Compound	Symmetry	Theory	Result
Sr2MgZn2O5	C2/m	r2SCAN	V/N 12.6 Å3/atom
intermetallic Ti$_{17}$CrAl$_6$	Amm2, No. 38	r2SCAN	compression modulus 111 GPa
titanium technetium oxide (Ti$_2$TcO$_6$)	Pbcn, No. 60	r2SCAN	enthalpy of formation -2.75 eV/atom
Mg3IrO6	Ia-3	HSE06	V/N 10.6 Å3/atom